Calculated properties

* modified-fluorite ruthenium dioxide, Pd_Ru, 1 out of 8: MACE-MPA-0 (machine-learned potential) substitution energy 1.34 eV
* SnAg2BeS4 in No. 121, Si_Sn, 1 out of 4: hybrid DFT (HSE06) (remark: doubtful: it includes the strain energy of another functional's geometry) substitution energy -0.56 eV
* infinite-layer CuCaO2, K_Ca, 1 out of 8: TM (remark: doubtful: it includes the strain energy of another functional's geometry) substitution energy 4.00 eV
* SrCdSbBr in R-3m, Se substituting for Sb, 1 in 8: r2SCAN+D3(BJ) substitution energy -0.38 eV
* YSi3 in No. 139, Ti_Y (17-fold site), 1 out of 8: r2SCAN+SOC substitution energy 1.86 eV
* La-123 (Ba2LaCu3O7) in No. 99, C_O (site 3 of 4), 1 out of 28: optB88-vdW (remark: doubtful: it includes the strain energy of another functional's geometry) substitution energy 6.98 eV
* PdMg2O4 in No. 65, Pt_Pd, 1 out of 4: OFR2 (remark: doubtful: it includes the strain energy of another functional's geometry) substitution energy -0.05 eV
* Rh2La3C2N3 in No. 139, Si_C, 1 out of 10: r2SCAN+D3(BJ) substitution energy -2.14 eV
* PtYCa2Sr in No. 10, Ba_Sr, 1 out of 6: TM (remark: doubtful: it includes the strain energy of another functional's geometry) substitution energy -0.02 eV
* MgCu2SiS4 in Pmn21, Ga substituting for Si, 1 in 4: DFT (r2SCAN) substitution energy 0.33 eV
* chalcopyrite magnesium germanium phosphide, Mn_Ge, 1 out of 8: DFT (PBEsol) substitution energy 1.08 eV
* monoclinic zinc diarsenide, Pt_Zn (site 2 of 2), 1 out of 8: MS1 (remark: doubtful: it includes the strain energy of another functional's geometry) substitution energy 0.60 eV
* chromium pentafluoride (CrF5) in No. 15, Cl_F (site 2 of 3), 1 out of 30: rVV10 substitution energy 1.81 eV
* pyrochlore indium germanate, P_In, 1 out of 8: DFT (PBEsol) substitution energy 1.95 eV
* fluorite-type In2Pt, As_Pt, 1 out of 8: MS-PBEl (remark: doubtful: it includes the strain energy of another functional's geometry) substitution energy 0.95 eV
* Bi4GaIn3 in No. 215, Ge_Ga, 1 out of 4: hybrid DFT (HSE06) substitution energy 0.45 eV
* Bi4STe5 in No. 1, Se_Te (site 5 of 5), 1 out of 15: HSE06+D3(BJ) (remark: doubtful: it includes the strain energy of another functional's geometry) substitution energy -0.24 eV
* MoCaSiO5 in No. 15, Al_Si, 1 out of 4: DFT (r2SCAN) substitution energy -0.16 eV
* HgZnSe2 in I-42d, Bi substituting for Hg, 1 in 10: optB88-vdW (remark: doubtful: it includes the strain energy of another functional's geometry) substitution energy 0.72 eV
* Sc2Mn2O7 in Fd-3m, Cd substituting for Sc, 1 in 8: TM (remark: doubtful: it includes the strain energy of another functional's geometry) substitution energy 7.38 eV
* ZnIr5Mg2B2 in No. 127, Pt_Ir (14-fold site), 1 out of 20: DFT (r2SCAN) (remark: doubtful) substitution energy -0.47 eV
* hexagonal delafossite CuYO2, Re_Y, 1 out of 8: hybrid DFT (HSE06) (remark: doubtful: it includes the strain energy of another functional's geometry) substitution energy 8.45 eV
* Nb7BaO9 in No. 123, Ga_Nb (site 3 of 3), 1 out of 14: hybrid DFT (HSE06) (remark: doubtful: it includes the strain energy of another functional's geometry) substitution energy 2.51 eV
* pyrite-type palladium diselenide, Al_Pd, 1 out of 8: r2SCAN+rVV10 substitution energy -0.61 eV